Simulation summary

formula  symmetry  case  theory  remark  result
β-Si3N4  P63/m, no. 176  Au in an interstitial position, net spin 0 μB at charge +1 and 1 μB at charge 0  HISS  such values missed their lab check  relaxation energy (charge +1, from the geometry of charge 0) 0.97 eV; Huang Rhys factor (charge +1, from the geometry of charge 0) 14; effective phonon energy (charge +1, along the +1/0 configuration coordinate) 61 meV; relaxation energy (charge 0, from the geometry of charge +1) 1.04 eV; Huang Rhys factor (charge 0, from the geometry of charge +1) 15; effective phonon energy (charge 0, along the +1/0 configuration coordinate) 61 meV
alpha-quartz SiO2  -  complex formed by a substitutional S impurity at the O site and an O monovacancy, net spin 1 μB at charge +1 and 0 μB at charge 0, in a metastable form at charge +1  DD-r2SCAN  one charge is never the lowest (negative U); such values missed their lab check  relaxation energy (charge +1, from the geometry of charge 0) 1.13 eV; Huang Rhys factor (charge +1, from the geometry of charge 0) 22; effective phonon energy (charge +1, along the +1/0 configuration coordinate) 41 meV; relaxation energy (charge 0, from the geometry of charge +1) 1.18 eV; Huang Rhys factor (charge 0, from the geometry of charge +1) 21; effective phonon energy (charge 0, along the +1/0 configuration coordinate) 46 meV
CuAu-I ordered InGaAs2  -  antisite In on the As sublattice, net spin 1 μB at charge +1 and 0 μB at charge 0  DD-r2SCAN  such values missed their lab check  relaxation energy (charge +1, from the geometry of charge 0) 0.17 eV; Huang Rhys factor (charge +1, from the geometry of charge 0) 19; effective phonon energy (charge +1, along the +1/0 configuration coordinate) 9 meV; relaxation energy (charge 0, from the geometry of charge +1) 0.21 eV; Huang Rhys factor (charge 0, from the geometry of charge +1) 21; effective phonon energy (charge 0, along the +1/0 configuration coordinate) 9 meV
4H-SiC  P63mc, no. 186  C monovacancy, on the quasi-cubic site of C, net spin 1 μB at charge +1 and 0 μB at charge 0, in a metastable form at charge 0  DD-r2SCAN  a lower electronic state was found; such values missed their lab check  relaxation energy (charge +1, from the geometry of charge 0) 0.74 eV; Huang Rhys factor (charge +1, from the geometry of charge 0) 17; effective phonon energy (charge +1, along the +1/0 configuration coordinate) 40 meV; relaxation energy (charge 0, from the geometry of charge +1) 0.68 eV; Huang Rhys factor (charge 0, from the geometry of charge +1) 15; effective phonon energy (charge 0, along the +1/0 configuration coordinate) 41 meV
wurtzite GaN  P63mc, no. 186  substitutional Ir impurity at the Ga site, net spin 0 μB at charge +2 and 1 μB at charge +1  r²SCAN  such values missed their lab check  relaxation energy (charge +2, from the geometry of charge +1) 0.55 eV; Huang Rhys factor (charge +2, from the geometry of charge +1) 13; effective phonon energy (charge +2, along the +2/+1 configuration coordinate) 37 meV; relaxation energy (charge +1, from the geometry of charge +2) 0.58 eV; Huang Rhys factor (charge +1, from the geometry of charge +2) 13; effective phonon energy (charge +1, along the +2/+1 configuration coordinate) 37 meV
monoclinic HfO2  P21/c, no. 14  N in an interstitial position, net spin 0 μB at charge +3 and 1 μB at charge +2  DD-r2SCAN  such values missed their lab check  relaxation energy (charge +3, from the geometry of charge +2) 1.33 eV; Huang Rhys factor (charge +3, from the geometry of charge +2) 31; effective phonon energy (charge +3, along the +3/+2 configuration coordinate) 37 meV; relaxation energy (charge +2, from the geometry of charge +3) 1.47 eV; Huang Rhys factor (charge +2, from the geometry of charge +3) 36; effective phonon energy (charge +2, along the +3/+2 configuration coordinate) 36 meV
zinc blende SiGe  -  F in an interstitial position, an ordered alloy, net spin 0 μB at charge +1 and 1 μB at charge 0  r²SCAN  the same atoms are lower as another defect; one charge is never the lowest (negative U); such values missed their lab check  relaxation energy (charge +1, from the geometry of charge 0) 0.27 eV; Huang Rhys factor (charge +1, from the geometry of charge 0) 16; effective phonon energy (charge +1, along the +1/0 configuration coordinate) 17 meV; effective phonon energy (charge 0, along the +1/0 configuration coordinate) 14 meV; emission width at 0 K (hole capture at charge 0) 0.15 eV
HfSiO4  I41/amd  Al on Si's site, net spin 2 μB at charge +1 and 1 μB at charge 0  HISS  the same atoms are lower as another defect; from an extrapolated curve; such values missed their lab check  relaxation energy (charge +1, from the geometry of charge 0) 1.36 eV; Huang Rhys factor (charge +1, from the geometry of charge 0) 39
wurtzite AlN  P63mc, no. 186  complex formed by a substitutional Y impurity at the Al site and an Al monovacancy, net spin 1 μB at charge -2 and 0 μB at charge -3, in a metastable form at charge -2  r²SCAN  such values missed their lab check  relaxation energy (charge -2, from the geometry of charge -3) 0.61 eV; Huang Rhys factor (charge -2, from the geometry of charge -3) 14; effective phonon energy (charge -2, along the -2/-3 configuration coordinate) 34 meV; relaxation energy (charge -3, from the geometry of charge -2) 0.72 eV; Huang Rhys factor (charge -3, from the geometry of charge -2) 18; effective phonon energy (charge -3, along the -2/-3 configuration coordinate) 33 meV
bixbyite In2O3  -  substitutional Cr impurity at the In site, on the In site with 6 O neighbours at a mean 2.19 Å, net spin 1 μB at charge +2 and 2 μB at charge +1  HSE06  such values missed their lab check  relaxation energy (charge +2, from the geometry of charge +1) 1.06 eV; Huang Rhys factor (charge +2, from the geometry of charge +1) 27; effective phonon energy (charge +2, along the +2/+1 configuration coordinate) 35 meV; relaxation energy (charge +1, from the geometry of charge +2) 1.25 eV; Huang Rhys factor (charge +1, from the geometry of charge +2) 35; effective phonon energy (charge +1, along the +2/+1 configuration coordinate) 32 meV
sapphire (Al2O3)  -  substitutional P impurity at the O site, net spin 1 μB at charge 0 and 0 μB at charge -1  HISS  such values missed their lab check  relaxation energy (charge 0, from the geometry of charge -1) 1.23 eV; Huang Rhys factor (charge 0, from the geometry of charge -1) 16; effective phonon energy (charge 0, along the 0/-1 configuration coordinate) 66 meV; relaxation energy (charge -1, from the geometry of charge 0) 1.26 eV; Huang Rhys factor (charge -1, from the geometry of charge 0) 16; effective phonon energy (charge -1, along the 0/-1 configuration coordinate) 67 meV
c-Si  -  substitutional Au impurity, net spin 2 μB at charge +1 and 1 μB at charge 0  DD-r2SCAN  the spin is unsure; such values missed their lab check  relaxation energy (charge +1, from the geometry of charge 0) 0.13 eV; Huang Rhys factor (charge +1, from the geometry of charge 0) 8.2; effective phonon energy (charge +1, along the +1/0 configuration coordinate) 16 meV; relaxation energy (charge 0, from the geometry of charge +1) 0.05 eV; Huang Rhys factor (charge 0, from the geometry of charge +1) 3.0; effective phonon energy (charge 0, along the +1/0 configuration coordinate) 16 meV
InGaZnO4  P2/m, no. 10  Zn monovacancy, with its cations ordered, net spin 1 μB at charge +1 and 0 μB at charge 0  r²SCAN  one charge is never the lowest (negative U); from an extrapolated curve; such values missed their lab check  relaxation energy (charge +1, from the geometry of charge 0) 0.70 eV; Huang Rhys factor (charge +1, from the geometry of charge 0) 23
diamond-cubic Ge  Fd-3m  Au on Ge's site, net spin 1 μB at charge 0 and 0 μB at charge -1  r²SCAN  the spin is unsure; depends on the cell's size; such values missed their lab check  relaxation energy (charge 0, from the geometry of charge -1) 0.03 eV; Huang Rhys factor (charge 0, from the geometry of charge -1) 3.7; effective phonon energy (charge 0, along the 0/-1 configuration coordinate) 9 meV; relaxation energy (charge -1, from the geometry of charge 0) 0.04 eV; Huang Rhys factor (charge -1, from the geometry of charge 0) 3.8; effective phonon energy (charge -1, along the 0/-1 configuration coordinate) 11 meV
hexagonal La2O3  P-3m1  Zn on La's site, net spin 1 μB at charge 0 and 0 μB at charge -1  r²SCAN  the same atoms are lower as another defect; from an extrapolated curve; such values missed their lab check  relaxation energy (charge 0, from the geometry of charge -1) 0.63 eV; Huang Rhys factor (charge 0, from the geometry of charge -1) 26
zincite (ZnO)  -  N in an interstitial position, net spin 2 μB at charge +1 and 1 μB at charge 0  DD-r2SCAN  such values missed their lab check  relaxation energy (charge +1, from the geometry of charge 0) 1.17 eV; Huang Rhys factor (charge +1, from the geometry of charge 0) 30; effective phonon energy (charge +1, along the +1/0 configuration coordinate) 35 meV; effective phonon energy (charge 0, along the +1/0 configuration coordinate) 38 meV; emission width at 0 K (hole capture at charge 0) 0.49 eV
m-ZrO2  -  O monovacancy, on the O site with 4 Zr neighbours at a mean 2.21 Å, net spin 1 μB at charge +1 and 0 μB at charge 0, in a metastable form at charge +1  HSE06  such values missed their lab check  relaxation energy (charge +1, from the geometry of charge 0) 0.90 eV; Huang Rhys factor (charge +1, from the geometry of charge 0) 21; effective phonon energy (charge +1, along the +1/0 configuration coordinate) 35 meV; relaxation energy (charge 0, from the geometry of charge +1) 0.89 eV; Huang Rhys factor (charge 0, from the geometry of charge +1) 20; effective phonon energy (charge 0, along the +1/0 configuration coordinate) 36 meV
C  Fd-3m, no. 227  substitutional Be impurity, net spin 1 μB at charge -1 and 0 μB at charge -2  r²SCAN  such values missed their lab check  relaxation energy (charge -1, from the geometry of charge -2) 0.19 eV; Huang Rhys factor (charge -1, from the geometry of charge -2) 1.8; effective phonon energy (charge -1, along the -1/-2 configuration coordinate) 105 meV; relaxation energy (charge -2, from the geometry of charge -1) 0.31 eV; Huang Rhys factor (charge -2, from the geometry of charge -1) 2.5; effective phonon energy (charge -2, along the -1/-2 configuration coordinate) 126 meV
cubic Y2O3  -  O monovacancy, net spin 0 μB at charge +2 and 1 μB at charge +1  HSE06  such values missed their lab check  relaxation energy (charge +2, from the geometry of charge +1) 1.02 eV; Huang Rhys factor (charge +2, from the geometry of charge +1) 28; effective phonon energy (charge +2, along the +2/+1 configuration coordinate) 30 meV; relaxation energy (charge +1, from the geometry of charge +2) 1.05 eV; Huang Rhys factor (charge +1, from the geometry of charge +2) 28; effective phonon energy (charge +1, along the +2/+1 configuration coordinate) 32 meV